DFT results

compound & symmetry & case & functional & remark & isotropic ¹¹B hyperfine coupling constant [MHz] & dipolar hyperfine coupling T of ¹¹B (A∥ = a$_{iso}$ + 2T) [MHz] \\
\hline
BN & F-43m & Zn on B's site, charge +1, spin 1, about C3v symmetry, nucleus: B with 4 N at 1.52 to 1.57 Å, 1.52 Å from the atom with the most spin, mean of 3 alike & HSE06 & in a test radical the isotropic part was over 25% off the all-electron value & -6.75 & 0.53 \\